Formula & System & Functional & Remark & ²⁷Al isotropic hyperfine coupling constant [MHz] & ²⁷Al anisotropic hyperfine constant b (A∥ = a + 2b) [MHz] \\
\hline
alpha-Al₂O₃ & defect pair of an yttrium atom occupying an aluminum lattice site and an oxygen monovacancy, charge +1, spin 1/2, about C1 symmetry, nucleus: Al with 5 O at 1.75 to 1.97 Å, 3.83 Å from the atom with the most spin & DD-PBE0 on HSE06 geometries & the isotropic part lacks core polarization & 22.1 & 4.78 \\
AlN & defect pair of a gallium atom occupying an aluminum lattice site and a zinc atom occupying an aluminum lattice site, charge 0, spin 1/2, about Cs symmetry, nucleus: Al with 4 N at 1.87 to 1.90 Å, 1.9 Å from the atom with the most spin, mean of 2 alike & r2SCAN on HSE06 geometries & the isotropic part lacks core polarization & -21.1 & 0.75 \\